crystal	space group	case	theory	remark	result	experiment
magnesium sulfide (MgS)	P4_2/mnm, No. 136	(110) in-plane biaxial strain of +1%	r²SCAN	-	strain normal to the (110) plane -0.993 %	-
AgNCO	Cmcm, No. 63	(010) in-plane biaxial strain of +1.6%	HSE06+D3	doubtful: it relaxed to a cell whose proportions differ from the given one's by over 8%	calculated smallest direct gap 3.743 eV; energy relative to the unstrained cell 0.351 meV/atom; mean in-plane stress, positive in tension 0.432 GPa	-
L12 TiCo3	Pm-3m, No. 221	(110) in-plane biaxial strain of +1.2%	GGA-PBEsol	-	lowest optical phonon at the zone centre (negative if imaginary) 178.4 cm⁻¹	-
L12 TiAl3	Pm-3m	-0.5% uniaxial strain along [110]	PET-OMAD-S (machine-learned potential)	-	energy relative to the unstrained cell 0.153 meV/atom; uniaxial stress, positive in tension -0.698 GPa	-
zirconium monophosphide (ZrP)	R3m, No. 160	-	AM05	-	density of states within about 0.2 eV of the Fermi level 0.231 states/eV per atom; mean Fermi velocity 3.627 10⁵ m/s	-
NiAlP	F-43m, No. 216	-	r²SCAN	-	formation energy -0.56 eV/atom	-
CdHgSe2	I-42d	-	GGA-PBEsol	-	volume 28.6 Å³/atom	-
LuTaN2	P63/mmc	-	HSE	-	bulk modulus 279 GPa	-
Ag2Al2SO3	Pc	-	HSE	-	formation energy -1.72 eV/atom	-
Cs2MgH4	I4/mmm, No. 139	uniaxial [100] strain of +0.8%	HSE	without LO-TO splitting	highest zone-center phonon 1038 cm-1	-
HfZr2C	C2/c, No. 15	-	HSE	-	volume 18.9 Å³/atom	-
VCu3	Pm-3m, No. 221	-	OFR2	-	density of states within about 0.2 eV of the Fermi level 0.608 states/eV per atom; mean Fermi velocity 3.762 10⁵ m/s; spin polarisation near the Fermi level -7.56 %; largest spin moment on one atom 2.172 μB	-
HgRh2NiC	P4/mmm, No. 123	-	HSE	-	density of states within about 0.2 eV of the Fermi level 0.122 states/eV per atom; shear modulus (Hill average) 88.26 GPa; Young's modulus (Hill average) 234.6 GPa; elastic constant C11 387.0 GPa; elastic constant C12 164.7 GPa; elastic constant C13 163.1 GPa	-
Hf2WGa3	R-3m, No. 166	lattice parameters set to Hf2WAl3 values	PET-OMAD-S (machine-learned potential)	-	lowest optical phonon at the zone centre (negative if imaginary) 64.29 cm⁻¹	-
Ni2CuAl	P4/mmm, No. 123	-	r²SCAN-L	doubtful	mean Fermi velocity 4.279 10⁵ m/s	-
TiRh4Al3	P4/mmm, No. 123	-	HSE	without LO-TO splitting	highest zone-center phonon 385 cm-1	-
Au2HgGeTe4	I-42m	-	SevenNet-0 (machine-learned potential)	-	bulk modulus 45 GPa	-
RbZnCdBO3Cl2	R3	-	HSE	-	calculated band gap 4.75 eV	-
Ti2AgAl3	Cmmm, No. 65	(010) in-plane biaxial strain of +1.5%	r²SCAN	-	longest distance from Ag to its first shell of neighbours 2.886 Å; strain normal to the (010) plane -1.160 %	-
HfNi6Ga	P4/mmm, No. 123	-	r²SCAN	-	density of states within about 0.2 eV of the Fermi level 0.735 states/eV per atom	-
Pt2CuLi	Pmmm, No. 47	-	LDA	doubtful: it includes the strain energy of another functional's geometry	formation energy -0.25 eV/atom	-
CaMgSe2	P4/mmm, No. 123	(100) in-plane biaxial strain of -0.5%	r²SCAN	-	volume 23.4 Å³/atom	-
lead zirconate (PbZrO3)	P2_1/m, No. 11	pressure: 4 GPa	r²SCAN	-	lattice constant a 5.559 Å; lattice constant b 3.442 Å; lattice constant c 7.090 Å; density 8.530 g/cm³; mean distance to the nearest neighbour 2.123 Å; shortest distance from Zr to its first shell of neighbours 2.063 Å	PbZrO3 (Pbam) at ambient pressure: density 8.3 g/cm³
InAl2AsBi2	P3m1, No. 156	-	LDA	-	bulk modulus 49 GPa	-
TiSiC2	P-4m2, No. 115	under uniaxial strain of -1.5% in the [110] direction, other dimensions fixed	GGA-PBEsol	-	energy relative to the unstrained cell 2.092 meV/atom; uniaxial stress, positive in tension -3.532 GPa	-
NaCaAs	F-43m, No. 216	-	r²SCAN	-	mean electronic relative permittivity 5.714; long-wavelength refractive index (mean over directions) 2.390; birefringence (extraordinary less ordinary index) 0.000	-
lutetium pyrogermanate (Lu2Ge2O7)	C2/m, No. 12	-	GGA-PBEsol	-	elastic Debye temperature 387.0 K	-
ZrCr2SiC4	P3m1	-	TPSS	-	calculated band gap 0.00 eV	-
ZnCd3Te4	P3m1, No. 156	-	GGA-PBEsol	-	formation energy -0.37 eV/atom	-
GeSiO4	I4_1md, No. 109	uniaxial [110] strain of +2%	r²SCAN	-	mean transverse strain -0.596 %	-
In3Ga4P6As	R3m	-	HSE	-	calculated band gap 1.53 eV	-
BaPdH2	R-3m	-	PET-OMat-S (machine-learned potential)	-	volume 20.7 Å³/atom	-